Simulation summary

At the transition-state theory on r²SCAN+rVV10 level, the reaction HfCp2Me2 → C12H15Hf* + H* (by C-H scission; HfCp2Me2 = bis(cyclopentadienyl)dimethylhafnium) on clean C54-TiSi<sub>2</sub>(001) surface (1.57 nm² cell, gas at 10 Pa) (remark: this method missed its lab check on sticking probabilities; a lower, reacted state exists; the slab has a lower form) shows a Arrhenius activation energy of the reaction from the adsorbed state (250 °C) of 0.46 eV, a log10 of the prefactor of the reaction from the adsorbed state in s⁻¹ (250 °C) of 12.0, a log10 of the rate constant of the reaction from the adsorbed state in s⁻¹ (250 °C) of 7.6 and a log10 of the reaction probability per collision (250 °C) of 0.0.

According to DFT (LDA), wurtzite AlN with Ca on 8.33% of the cation sites and Zr on 8.33% of the cation sites (stress-free, one quasi-random Al40Ca4Zr4N48 cell, lowest unconstrained path found for polarization reversal in 48 formula units) (remark: not checked against measurements) has a switching barrier of 70.9 meV per formula unit.

According to a collision-limit estimate on PBE0-D3(BJ), the gas-phase reaction Sn(OtBu)4 → Sn(OtBu)3 + OtBu (remark: not checked against measurements) has a log10 of an upper bound on the high-pressure rate constant in s⁻¹ (200 °C) of -13.1, a log10 of an upper bound on the high-pressure rate constant in s⁻¹ (300 °C) of -7.1 and a log10 of an upper bound on the high-pressure rate constant in s⁻¹ (400 °C) of -2.9.

According to ωB97M(2) with measured sublimation enthalpies and rev-vdW-DF2's formation energy of the solid, the reaction AlH3(N(CH3)3)(g) + 1/2 [RhCl3]2(g) → RhAl(s) + N(CH3)3(g) + 3 HCl(g) (remark: the same calculation in ωB97M-V missed its lab check) has a reaction enthalpy at 298 K of -4.24 eV.

According to DFT-r2SCAN, an extra Ru atom in H-free amorphous silicon oxycarbide with 9% C (charge 0, mean over cells' lowest sites) (remark: the glass is a bond-switching model) has a Bader charge of Ru of -0.15 e and a net spin moment of 0 μB.

At the DFT-r2SCAN level, germanium-doped ZrO<sub>2</sub> in the polar Pca2_1 phase, Ge on 9.38% of cation sites (stress-free, one quasi-random Zr29Ge3O64 cell) (remark: not checked against measurements; the polar phase is strongly distorted) shows a lattice constant a of 5.331 Å, a lattice constant b of 5.035 Å and a lattice constant c of 5.079 Å.

According to HSE06 + Boltzmann transport with a constant mean free path, Sr<sub>3</sub>Al<sub>2</sub>Si<sub>2</sub> (Immm, #71) (r2SCAN structure, axes a < b < c) (remark: not checked against measurements) has a transverse orbital magnetoresistance Δρ/ρ (averaged over three axes, with field times mean free path at 100 T nm) of 0.56 %, a transverse orbital magnetoresistance Δρ/ρ (averaged over three axes, with field times mean free path at 1000 T nm) of 30 %, a longitudinal orbital magnetoresistance Δρ/ρ (averaged over three axes, with field times mean free path at 100 T nm) of 0.20 % and a longitudinal orbital magnetoresistance Δρ/ρ (averaged over three axes, with field times mean free path at 1000 T nm) of 8.7 %.

According to ωB97X-D3(BJ), gaseous HfCl4(OMe2)⁻ (doublet, anion of: tetrachloro(dimethyl ether)hafnium) has a shortest Hf-Cl distance (center to ligand) of 2.417 Å, a longest Hf-Cl distance (center to ligand) of 2.469 Å, a Hf-O distance of 2.429 Å, a smallest Cl-Hf-Cl angle of 93 degrees, a largest Cl-Hf-Cl angle of 149 degrees and a smallest Cl-Hf-O angle of 79 degrees.